Calculated properties

Task: estimate the r2SCAN on HSE06 geometries result for a Ca dopant on a Ga site (Ca_{Ga}) in monoclinic gallia (charge +1, spin 1, on the Ga site with 6 O at a mean 2.00 Å, about C1 symmetry, nucleus: Ga with 4 O at 1.81 to 1.91 Å, 1.91 Å from the atom with the most spin).
Answer: ⁶⁹Ga quadrupole coupling constant 33.1 MHz and ∫(ρ↑ − ρ↓) dV over the atom's Voronoi cell -0.006 electrons

Task: estimate the DD-PBE0 on HSE06 geometries result for the Mn-Al pair (Mn_{Ga}–Al_{Ga}) in gallium(III) nitride (charge 0, spin 2, about Cs symmetry, nucleus: Ga with 4 N at 1.94 to 1.98 Å, 3.16 Å from the atom with the most spin).
Answer: ⁶⁹Ga quadrupole coupling constant 7.57 MHz and ∫(ρ↑ − ρ↓) dV over the atom's Voronoi cell 0.003 electrons